First-principles data

With r²SCAN+D3(BJ), we obtain for In2Ga6Te3Se5 [P3m1] (under an applied pressure of 0.5 GPa) a m_h* (harmonic average over directions) of 0.248 mₑ. With PBE+D3(BJ), we obtain for chalcopyrite AgAlTe2 a m_h* (harmonic average over directions) of 0.289 mₑ. Calculations on Ga5BN6 [R3] with DFT (PBEsol) yield a m_h* (harmonic average over directions) of 0.561 mₑ. Calculations on Na3ScF6 [Fm-3m] (on the lattice of Na3AlF6) with DFT (r2SCAN) (remark: doubtful: a control may not isolate what it is meant to, or may not be quite as described) yield a m_h* (harmonic average over directions) of 3.032 mₑ. With rev-vdW-DF2, we obtain for YScNb2O8 [P2] ((001)-plane biaxial strain: +1.5%) a m_h* (harmonic average over directions) of 1.926 mₑ. With DFT (PBE), we obtain for ordered Mg0.75Hg0.25O [Cmmm] (remark: doubtful) a m_h* (harmonic average over directions) of 1.157 mₑ. With DFT (PBEsol), we obtain for ScIn4GaN6 [C2/m] (-2.4% biaxial strain in the (001) plane, other dimensions held) (remark: doubtful) a m_h* (harmonic average over directions) of 0.489 mₑ. With rev-vdW-DF2, we obtain for W2SSe3 [P3m1] (-3.6% biaxial strain in the (0001) plane, other dimensions held) (remark: doubtful) a m_h* (harmonic average over directions) of 0.656 mₑ. Calculations on Sn2Ge2SeTe3 [Cm] (-0.75% uniaxial strain along [001]) with DFT (r2SCAN) yield a m_h* (harmonic average over directions) of 0.236 mₑ. Calculations on AgAlO2 [R3m] (under an applied pressure of 1.5 GPa) with DFT (r2SCAN) yield a m_h* (harmonic average over directions) of 1.387 mₑ. With DFT (PBEsol), we obtain for MgZnSeTe [Pmm2] (+0.5% biaxial strain in the (001) plane) a m_h* (harmonic average over directions) of 0.309 mₑ, an energy difference ΔE with respect to the unstrained lattice of 0.186 meV per atom and an average in-plane normal stress (+ tensile, − compressive) of 0.264 GPa. With DFT (PBE), we obtain for ordered In0.5Al0.5Sb [F-43m] a m_h* (harmonic average over directions) of 0.111 mₑ. Calculations on Hf2TiVO8 [Pm] with DFT (PBE) (remark: doubtful: the gap is so narrow that the bands may be inverted) yield a m_h* (harmonic average over directions) of 5.363 mₑ. Calculations on ZrSeS [P3m1] (on the lattice of SnSeS) with DFT (r2SCAN) yield a m_h* (harmonic average over directions) of 0.348 mₑ. Calculations on I2O5 [P2_1/c] ((010)-plane biaxial strain: +1.5%) with DFT (r2SCAN) (remark: doubtful) yield a m_h* (harmonic average over directions) of 2.702 mₑ. With LAK, we obtain for Pb2HfTiO6 [Pmm2] (remark: doubtful) a m_h* (harmonic average over directions) of 0.562 mₑ. Calculations on La2ScGaO6 [Fm-3m] with DFT (PBEsol) (remark: doubtful) yield a m_h* (harmonic average over directions) of 0.946 mₑ. Calculations on PbSi3C4 [P3m1] with DFT (PBE) yield a m_h* (harmonic average over directions) of 0.582 mₑ, a G_VRH of 128.6 GPa, a Young's modulus (Voigt–Reuss–Hill average) of 307.4 GPa, an elastic tensor component C11 of 356.7 GPa and an elastic tensor component C12 of 84.61 GPa. Calculations on ordered W0.5Mo0.5O3 [Cmm2] (under uniaxial strain of -1% in the [100] direction) with vdW-DF-C09 (remark: doubtful) yield a m_h* (harmonic average over directions) of 1.679 mₑ. With DFT (PBEsol), we obtain for ordered Sn0.25Si0.75O2 [P3] (remark: doubtful) a m_h* (harmonic average over directions) of 2.342 mₑ. With DFT (r2SCAN), we obtain for ordered CaBr1.5Cl0.5 [Pm] (under uniaxial strain of -1.2% in the [001] direction) (remark: doubtful) a m_h* (harmonic average over directions) of 1.460 mₑ. Calculations on Ga2AlBN4 [Cm] (under an applied pressure of 3 GPa) with vdW-DF-cx (remark: doubtful) yield a m_h* (harmonic average over directions) of 0.800 mₑ. Calculations on ordered LiBr0.75Cl0.25 [Pm-3m] (applied [001]–[110] shear of +2.25%) with DFT (PBE) (remark: doubtful) yield a m_h* (harmonic average over directions) of 0.969 mₑ. With DFT (PBE), we obtain for Ga5C3N [P63mc] (on the lattice of Al5C3N) a m_h* (harmonic average over directions) of 0.436 mₑ. With DFT (PBEsol), we obtain for Pb3Sn2Se2Te3 [I4mm] (-1.5% uniaxial strain along [110]) (remark: doubtful: the gap is so narrow that the bands may be inverted) a m_h* (harmonic average over directions) of 0.157 mₑ. With DFT (PBEsol), we obtain for ordered Cd0.25Zn0.75O [C2/m] (remark: doubtful) a m_h* (harmonic average over directions) of 0.736 mₑ. With DFT (PBEsol), we obtain for alpha-cristobalite-like CO2 ((001)-plane biaxial strain: -3.6%) a m_h* (harmonic average over directions) of 1.402 mₑ, an energy difference ΔE with respect to the unstrained lattice of 22.97 meV per atom and an average in-plane normal stress (+ tensile, − compressive) of -13.51 GPa. With DFT (PBEsol), we obtain for Cd2ZnS3 [I-4m2] (under uniaxial strain of +3% in the [100] direction) a m_h* (harmonic average over directions) of 0.316 mₑ, an energy difference ΔE with respect to the unstrained lattice of 3.546 meV per atom and a stress along the uniaxial loading direction (positive for tension) of 1.755 GPa. With DFT (PBEsol), we obtain for BaPbO3 [Imma] (uniaxial [100] strain of +1%, laterally clamped) (remark: doubtful: the gap is so narrow that the bands may be inverted) a m_h* (harmonic average over directions) of 1.628 mₑ. Calculations on K2MnPI [Ima2] (+1% biaxial strain in the (100) plane) with DFT (PBE) (remark: not the ground state; doubtful) yield a m_h* (harmonic average over directions) of 2.456 mₑ. With PBE+D3(BJ), we obtain for As2Te3 [C2/m] (under uniaxial strain of +1.6% in the [100] direction) (remark: doubtful: the gap is so narrow that the bands may be inverted) a m_h* (harmonic average over directions) of 0.123 mₑ. In experiments on unstrained As2Te3 (C2/m), the hole mass is 0.5 m_e. With DFT-LDA, we obtain for Na3CuO3 [P4_2/mnm] ((110)-plane biaxial strain: +1.5%) (remark: doubtful) a m_h* (harmonic average over directions) of 6.058 mₑ.